A Zn atom (bonded to 4 O; 3.87 Å from the defect) at an O vacancy holding one H (charge -1; as H on metal; the missing O was bonded to 5 Zn; nearest metals Zn at 2.0 Å, Zn at 2.0 Å, Zn at 2.2 Å, Zn at 2.4 Å and Zn at 2.5 Å) in amorphous Ga-Zn mixed oxide with a molar Ga-to-Zn ratio of 1:5 was studied in HSE06 on r2SCAN geometries (remark: such values missed their lab check; a learned potential made the glass; it may ionize in a larger cell; metals trap two of the electrons, and in HSE06 such forms are almost never as stable as charge +1), where its ⁶⁷Zn quadrupolar coupling constant C_Q equals -12.2 MHz.